Computed values

Na₂SiS₃ (P2₁/c, #14) / DFT (r2SCAN) / closest Si–S contact distance: 2.08 Å / closest Na–S contact distance: 2.78 Å
Sr4Ca3 (I4/mmm) / DFT (r2SCAN) / d_NN(Ca–Ca): 3.86 Å / closest Sr–Ca contact distance: 4.00 Å
Ti-Co-Pt compound Ti₂CoPt₉ (P4/mmm, #123) / DFT (r2SCAN) / closest Ti–Pt contact distance: 2.70 Å / closest Co–Pt contact distance: 2.76 Å / d_NN(Pt–Pt): 2.76 Å
calcium silver scandium selenide (CaAgScSe₃) (Cmcm, #63) / DFT (r2SCAN) / closest Ag–Se contact distance: 2.55 Å / closest Sc–Se contact distance: 2.77 Å / closest Ca–Se contact distance: 2.94 Å
Mn-Ni-Cu-Zn compound MnNiCuZn (F4̄3m, #216) / DFT (r2SCAN) / closest Mn–Cu contact distance: 2.52 Å / closest Mn–Ni contact distance: 2.52 Å / closest Ni–Zn contact distance: 2.52 Å
magnesium cobalt chromium sulfide (Mg₂CoCr₃S₈) (R3̄m, #166) / DFT (r2SCAN) / closest Co–S contact distance: 2.32 Å / closest Mg–S contact distance: 2.39 Å / closest Cr–S contact distance: 2.40 Å
C12H12ClNO5 (P21) / r2SCAN+rVV10 / closest H–O contact distance: 0.98 Å / closest H–N contact distance: 1.03 Å / closest C–H contact distance: 1.08 Å / closest C–O contact distance: 1.21 Å / d_NN(C–C): 1.39 Å / closest C–Cl contact distance: 1.74 Å
Cu₃SeCl₂ (Cc, #9) / DFT (r2SCAN) / closest Cu–Se contact distance: 2.29 Å / closest Cu–Cl contact distance: 2.34 Å
tungsten aluminum germanide (W₂Al₃Ge) (P1, #1) / DFT (r2SCAN) / d_NN(Al–Al): 2.61 Å / closest Al–Ge contact distance: 2.62 Å / closest W–Ge contact distance: 2.62 Å / closest W–Al contact distance: 2.63 Å
calcium cadmium indium chloride (CaCdInCl₅) (C2/c, #15) / r2SCAN+rVV10 / closest Cd–Cl contact distance: 2.47 Å / closest Ca–Cl contact distance: 2.66 Å / closest In–Cl contact distance: 2.91 Å
lithium indium oxide (LiIn₅O₈) (F4̄3m, #216) / DFT (r2SCAN) / closest Li–O contact distance: 2.08 Å / closest In–O contact distance: 2.10 Å
La4PdPTe2 (P2/m) / r2SCAN+rVV10 / closest La–P contact distance: 2.99 Å / closest La–Pd contact distance: 3.02 Å / closest La–Te contact distance: 3.23 Å
nickel platinum silicide (Ni₂PtSi₂) (P4/mbm, #127) / DFT (r2SCAN) / closest Ni–Si contact distance: 2.35 Å / closest Pt–Si contact distance: 2.47 Å
copper zinc fluoride (Cu₂ZnF₈) (P4/mcc, #124) / DFT (r2SCAN) / closest Cu–F contact distance: 1.76 Å / closest Zn–F contact distance: 2.15 Å
lanthanum gallium germanide (La₆GaGe₂) (Immm, #71) / DFT (r2SCAN) / d_NN(Ge–Ge): 2.49 Å / closest La–Ge contact distance: 3.07 Å / closest La–Ga contact distance: 3.22 Å
Ca4SeS3 (P2/c) / DFT (r2SCAN) / closest Ca–S contact distance: 2.83 Å / closest Ca–Se contact distance: 2.91 Å